## BaCaMnSe3 [Cmcm, orthorhombic]
r2SCAN+rVV10 results
electron density of states mass: 0.60 m_e
effective density of conduction states at 300 K: 1.2e+19 per cm³
distance to the next conduction band of its spin: 0.39 eV
hole mass: 3.1 m_e
hole density of states mass: 6.5 m_e
effective density of valence states at 300 K: 4.2e+20 per cm³

## MnV5O12 [C2, monoclinic]
r2SCAN+U results
electron density of states mass: 4.2 m_e
effective density of conduction states at 300 K: 2.2e+20 per cm³
distance to the next conduction band of its spin: 0.00 eV
distance to the conduction bottom of the other spin: 0.32 eV
hole mass: 2.5 m_e
hole density of states mass: 1.9 m_e

## C3H5N [Pnma, orthorhombic]
r2SCAN+rVV10 results
electron density of states mass: 0.96 m_e
effective density of conduction states at 300 K: 2.4e+19 per cm³
distance to the next conduction band: 0.09 eV
hole mass: 2.3 m_e
hole density of states mass: 2.8 m_e
effective density of valence states at 300 K: 1.1e+20 per cm³

## Ba5Ge2Te2 [Cmce, orthorhombic]
r2SCAN+rVV10 results
electron density of states mass: 2.3 m_e
effective density of conduction states at 300 K: 8.6e+19 per cm³
distance to the next conduction band: 0.00 eV
hole mass: 0.47 m_e
hole density of states mass: 2.1 m_e
effective density of valence states at 300 K: 7.6e+19 per cm³